Computed values

Sr$_2$Ag (101) [I4/mcm], 15.8 Å thick; r2SCAN+SOC (remark: doubtful); average DOS within approximately ±0.2 eV of the Fermi level 0.771 states/eV per atom
In2TeSe [R-3m], Cl substituting for Se, 1 in 7; r2SCAN; substitutional energy -0.27 eV
Cr5Ge3C [P63/mcm]; SCAN+rVV10; average DOS within approximately ±0.4 eV of the Fermi level 0.655 states/eV per atom; spin polarization near the Fermi level 10.14 %; maximum atom-resolved spin moment 2.054 μB
MgLa2MnO6 [R-3], Ca substituting for Mg, 1 in 4; r2SCAN; cell parameter a 5.567 Å; length of lattice vector c 13.39 Å; mean dopant-site bond length (CN = 6) 2.184 Å; relative change in mean atomic volume 2.906 %
TaNi$_3$ (0001) [P6$_3$/mmc], 8.5 Å thick; r2SCAN; surface formation energy 2.42 J m-2
Ta$_2$MoGe$_2$Si$_4$ [C2]; LDA; average DOS within approximately ±0.2 eV of the Fermi level 0.330 states/eV per atom
In$_3$Ga$_4$AlAs$_8$ [Cm], neutral native In interstitial (In$_{i}$), relative to the pure elements, supercell of 32 atoms; vdW-DF2 (remark: doubtful: it includes the strain energy of another functional's geometry); formation enthalpy 4.09 eV
RhCu$_5$ (010) [C2/m], 7.3 Å thick; LDA (remark: doubtful: it includes the strain energy of another functional's geometry); surface formation energy 2.28 J m-2
Pd$_6$B [C2/c]; N12; average DOS within approximately ±0.4 eV of the Fermi level 0.975 states/eV per atom
AuAgCuIn$_3$ [C2/m]; r2SCAN; cell parameter a 9.246 Å; lattice parameter b 5.607 Å; length of lattice vector c 9.323 Å
Ti$_4$O [Pmmm], neutral vacancy on the O sublattice (V$_{O}$) (site 1 of 3), 30 atoms/cell; LDA (remark: doubtful: the average over energy may be far from the value at the Fermi level itself, and can even change the other way); average DOS within approximately ±0.4 eV of the Fermi level 0.818 states/eV per atom
Ba2AgSbO6 [I4/m]; HSE03 (remark: doubtful); directionally averaged hole effective mass (harmonic mean) 2.092 mₑ